DFT results

Within DD-PBE0 on HSE06 geometries, the Mn-vacancy pair (MnGa–VN) in wurtzite gallium(III) nitride (charge 0, spin 5/2, about Cs symmetry, nucleus: Ga with 4 N at 1.94 to 1.97 Å, 5.13 Å from the atom with the most spin) is found to have a quadrupole coupling eQVzz/h of ⁶⁹Ga of 6.79 MHz and a net spin on the atom (in its Voronoi cell) of 0.005 electrons.

Au on Ga's site in beta-Ga2O3 (C2/m) (charge +1, spin 1/2, on the Ga site with 6 O at a mean 2.00 Å, about C1 symmetry, nucleus: Ga with 4 O at 1.83 to 1.85 Å, 3.42 Å from the atom with the most spin) was studied in HSE06, where its quadrupole coupling eQVzz/h of ⁶⁹Ga equals 12.2 MHz, its field-gradient asymmetry η equals 0.65, its net spin on the atom (in its Voronoi cell) equals 0.002 electrons, its net s spin on the atom (in its PAW sphere) equals -0.001 electrons and its net d spin on the atom (in its PAW sphere) equals 0.003 electrons.